First-principles data

A15-type V3Ge, Cr substituting for vanadium (Cr_V), 1 in every 24 substituted | GGA-PBEsol | electronic density of states near the Fermi level (within about 0.4 eV): 1.240 states/eV per atom